TbMnSi(001) surface in P4/nmm by r2SCAN meta-GGA => vacuum work function 2.7 eV